## wurtzite MgSe in P63mc, (10-10) surface, ending in MgSe over MgSe
r2SCAN+rVV10 results
outer atoms move out from slab middle (Mg): -0.52 Å
outer atoms move out from slab middle (Se): 0.17 Å

## monoclinic Ba$_3$SnP$_3$ (barium tin phosphide) in No. 14, (010) slab, terminated by Ba over P
r2SCAN+rVV10 results
outer atoms move out from slab middle (Ba): -0.08 Å

## (111) B1 thorium monoantimonide surface, terminated by half a plane of Th over Sb
r2SCAN+rVV10 results
outer atoms move out from slab middle (Th): -0.59 Å

## (101) tetragonal Li$_2$EuGeS$_4$ surface in No. 121, terminated by half a plane of Eu over S
r2SCAN meta-GGA results
outer atoms move out from slab middle (Eu): -0.50 Å

## (100) orthorhombic Cs$_2$Zn(N$_3$)$_4$ surface in No. 29, terminated by half a plane of N over N
r2SCAN meta-GGA results
outer atoms move out from slab middle (N): -0.24 Å

## Ba2Cu2CoO2S2 in I4/mmm, (105) surface, ending in half a plane of O over Cu
r2SCAN meta-GGA results
outer atoms move out from slab middle (O): -0.40 Å

## (100) orthorhombic KBaAsO$_4$ surface in No. 62, terminated by K over O, 2 O, As and BaO
r2SCAN meta-GGA results
outer atoms move out from slab middle (K): 0.34 Å

## C7H3NO4Pb in P21/c, (10-1) surface, ending in H (out of OH2) over O (out of CO), CH, C, O, half a plane of Pb2C4, O, C (out of CO), C, OH (out of OH2) and N
r2SCAN+rVV10 results
outer atoms move out from slab middle (H): -0.03 Å

## Ca2NiZn in P21/m, (100) surface, ending in Zn over Ca
r2SCAN meta-GGA results
outer atoms move out from slab middle (Zn): -0.09 Å

## (011) triclinic SrZr(PO$_4$)$_2$ surface in No. 2, terminated by O over 2 O
r2SCAN meta-GGA results
outer atoms move out from slab middle (O): -0.07 Å

## orthorhombic Y$_2$MnS$_4$ (yttrium manganese sulfide) in No. 36, (010) slab, terminated by S over S and Y
r2SCAN meta-GGA results
outer atoms move out from slab middle (S): -0.14 Å

## orthorhombic Rb$_7$Au$_5$O$_2$ (rubidium gold oxide) in No. 71, (101) slab, terminated by half a plane of Rb over Au
r2SCAN meta-GGA results
outer atoms move out from slab middle (Rb): -0.30 Å

## hexagonal Zr$_5$Al$_3$C (zirconium aluminum carbide) in No. 193, (10$\bar{1}$1) slab, terminated by half a plane of ZrAl over ZrAl and Zr
r2SCAN meta-GGA results
outer atoms move out from slab middle (Al): -0.24 Å
outer atoms move out from slab middle (Zr): -0.34 Å

## (100) monoclinic Na$_2$Pd(NO$_3$)$_4$ surface in No. 14, terminated by O over O and N
r2SCAN meta-GGA results
outer atoms move out from slab middle (O): 0.02 Å

## monoclinic Ga$_2$CrMoO$_6$ (gallium chromium molybdenum oxide) in No. 15, (100) slab, terminated by Ga over O
r2SCAN+U results
outer atoms move out from slab middle (Ga): -0.65 Å

## (001) orthorhombic KY(SeO$_3$)$_2$ surface in No. 62, terminated by 2 O over Se and Y
r2SCAN meta-GGA results
outer atoms move out from slab middle (O): 0.00 Å